formula  space group  case  functional  result
Rh$_2$TaMg  #225  -  DFT-LDA  formation energy -0.56 eV per atom
BaSrTiNbO6  F-43m  on the lattice of BaSrZrNbO6  GGA-PBEsol  density of states within about 0.2 eV of the Fermi level 0.234 states/eV per atom